Computed values

AlN, N-site Sb, charge +2, spin 1, about Cs symmetry, nucleus: N with 4 Al at 1.85 to 1.92 Å, 3.15 Å from the atom with the most spin, mean of 2 alike by r2SCAN on HSE06 geometries (remark: in a test radical the isotropic part was over 25% off the all-electron value) → ¹⁴N isotropic hyperfine coupling constant 7.63 MHz, ¹⁴N anisotropic hyperfine constant b (A∥ = a + 2b) 2.72 MHz
wurtzite GaN (P63mc), Li on Ga's site next to Sc on Ga's site, charge 0, spin 1, about Cs symmetry, nucleus: N with 3 Ga at 1.94 to 1.96 Å and 1 Li at 2.22 Å, with the most spin, mean of 2 alike by PBEsol on HSE06 geometries → ¹⁴N isotropic hyperfine coupling constant 6.86 MHz, ¹⁴N anisotropic hyperfine constant b (A∥ = a + 2b) 10.6 MHz, CQ(¹⁴N) 1.48 MHz, net spin within the atom's Voronoi cell 0.481 electrons
β-Si3N4, complex of Si-site P and Si-site Ge, charge 0, spin 1/2, about C1 symmetry, nucleus: N with 1 P at 1.57 Å, 1 Si at 1.72 Å and 1 Ge at 2.02 Å, 2.02 Å from the atom with the most spin by DD-PBE0 on HSE06 geometries (remark: this charge is never the stable one) → ¹⁴N isotropic hyperfine coupling constant 119 MHz, ¹⁴N anisotropic hyperfine constant b (A∥ = a + 2b) 5.29 MHz, CQ(¹⁴N) -2.43 MHz, net spin within the atom's Voronoi cell 0.154 electrons
Si2N2O (Cmc21), Si-site Cr, charge -1, spin 3/2, about C1 symmetry, nucleus: N with 2 Si at 1.67 to 1.68 Å and 1 Cr at 1.91 Å, 1.91 Å from the atom with the most spin by DD-PBE0 on HSE06 geometries → ¹⁴N isotropic hyperfine coupling constant -4.67 MHz, ¹⁴N anisotropic hyperfine constant b (A∥ = a + 2b) 0.54 MHz, CQ(¹⁴N) -1.77 MHz, net spin within the atom's Voronoi cell 0.024 electrons
h-BN (P63/mmc), O on N's site next to Si on B's site, at the measured lattice, charge -1, spin 1/2, about C1 symmetry, nucleus: N with 3 B at 1.42 to 1.52 Å, 3.12 Å from the atom with the most spin by r2SCAN on HSE06 geometries (remark: this charge is never the stable one; in a test radical the isotropic part was over 25% off the all-electron value) → ¹⁴N isotropic hyperfine coupling constant 11.3 MHz, ¹⁴N anisotropic hyperfine constant b (A∥ = a + 2b) 1.36 MHz